Simulation summary

RbHgGaF6 (space group P312) / DFT-HSE06 / volume: 18.6 Å³/atom
CaAgSeCl (space group R-3m, no. 166) / optB88-vdW (remark: doubtful: it relaxed to a cell whose proportions differ from the given one's by over 8%) / volume: 24.1 Å³/atom
In3Cr2NiO6 (space group C2/m) / DFT-PBEsol (remark: not the ground state) / volume: 12.3 Å³/atom
RbCrS2 (space group R3m, no. 160), -1% biaxial strain in the (10-10) plane / MS-PBEl / volume: 21.9 Å³/atom
CaAuZn2 (space group R3m, no. 160) / DFT (LDA) / volume: 19.4 Å³/atom
Cd4Mg2Se5Te (space group P3m1, no. 156), at 0.5 GPa / DFT-PBEsol / volume: 28.2 Å³/atom
CuNi3In4 (space group Im-3m) / DFT-r2SCAN / volume: 15.4 Å³/atom
ZrScAg8 (space group P4/m, no. 83) / MACE-MPA-0 (machine-learned potential) / volume: 18.4 Å³/atom
GaAl2BAs4 (space group P3m1, no. 156) / DFT-PBEsol / volume: 20.5 Å³/atom
LiHTe (space group P21/m, no. 11) / DFT-r2SCAN (remark: doubtful: it relaxed to a cell whose proportions differ from the given one's by over 8%) / volume: 20.9 Å³/atom
La2TaNbO8 (space group Cm, no. 8) / DFT-PBEsol / volume: 13.5 Å³/atom
AuCuIn4 (space group P4/mmm, no. 123) / DFT-HSE06 / volume: 22.5 Å³/atom
InGa2P3 (space group I-4m2, no. 119), -2.4% biaxial strain in the (001) plane / GFN1-xTB (tight binding) / volume: 22.9 Å³/atom
CdAlSbSe (space group R3m, no. 160) / DFT-r2SCAN / volume: 29.1 Å³/atom
TiOs2Ge (space group Fm-3m, no. 225) / DFT (LDA) / volume: 13.8 Å³/atom
ScWN3 (space group R3c, no. 161) / DFT-PBEsol / volume: 11.3 Å³/atom